{"compound": "crystalline Ta₃TiN₄/a-ZrO₂ stack", "method": "r²SCAN", "remark": "a learned potential made the glass; this method failed its lab check", "eWF [eV]": 4.654}